First-principles data

We ran PET-MAD-S 1.6 (machine-learned potential) on AlGa3Sb3Bi (Pmm2) and found that its cell volume per atom is 29.8 Å3/atom. We ran DFT (PBEsol) on the (11-20) surface of Ga5As4Sb (R3m) (4.1 Å film) and found that its electron affinity is 3.64 eV. When ordered Na$_{0.25}$Li$_{0.75}$I (Pm$\bar{3}$m) is calculated with HSE06@PBE, the calculated band gap E$_g$ is 4.93 eV. When a neutral Al antisite on the Ti site in Al$_5$Ti$_2$ (R$\bar{3}$m) (simulation box of 28 atoms) is calculated with DFT (PBEsol), the average outward relaxation of the first-neighbor shell around the defect is -0.008 angstrom and the largest atomic shift in the host crystal is 0.063 angstrom. When a sheet of alpha-SnO (P4/nmm) (4 layers) is calculated with PBE+D3(BJ), the cleaving energy is 0.58 J/m^2. When a (001) film of MnSe (about 8 Å thick, with Fe for the outermost Mn) is calculated with DFT (PBEsol), the magnetization M is 1.84 Bohr magnetons per atom. When ordered RbCl$_{0.5}$I$_{0.5}$ (P4/mmm) is calculated with revPBE+D3(BJ), the calculated direct gap E$_g$,dir is 3.894 eV. We ran DFT (PBE) on GeSi$_4$Sn (Cm) and found that its D(E) averaged from about 0.4 eV below to about 0.4 eV above E$_F$ is 0.041 states/eV per atom. When the (001) surface of rutile MgF2 (P42/mnm) (4.5 Å film) is calculated with PW91, the electron affinity is 1.90 eV. When a neutral vacant Se site in FeKSe$_2$ (C2/c) (32-atom cell, μ$_i$ = μ$_i$(pure element)) is calculated with MACE-MPA-0 (machine-learned potential) (remark: doubtful: it relaxed to a cell whose proportions differ from the given one's by over 8%), the E$_f$ is 1.61 eV. We ran DFT (PBE) on a neutral vacant C site in CHfNTi (R3m) (simulation box of 28 atoms) and found that its D(E) averaged from about 0.4 eV below to about 0.4 eV above E$_F$ is 0.299 states/eV per atom. When a (100)-oriented BrI$_5$Rb$_2$Si surface (I4mm) (3.9 Å thin film) is calculated with DFT (r2SCAN), the electron affinity is 4.47 eV. We ran HSE06@PBE on zinc blende indium(III) phosphide and found that its calculated band gap E$_g$ is 1.11 eV. Experiment gives it a band gap of 1.35 eV (sphalerite, at Γ). When a (11$\bar{2}$0)-oriented layered hexagonal aluminum nitride surface (13.2 Å thin film) is calculated with DFT (PBE) (remark: doubtful: it includes the strain energy of another functional's geometry), the surface energy σ is 2.01 J/m^2. When a neutral vacant Sc site in wolframite-type scandium tantalate (24-atom cell, μ$_i$ = μ$_i$(pure element)) is calculated with DFT-LDA (remark: doubtful: it includes the strain energy of another functional's geometry), the E$_f$ is 15.43 eV. When a (110)-oriented ordered TiGa$_{0.5}$Al$_{0.5}$ surface (Pmmm) (9.3 Å thin film) is calculated with DFT (PBE), the WF is 4.28 eV.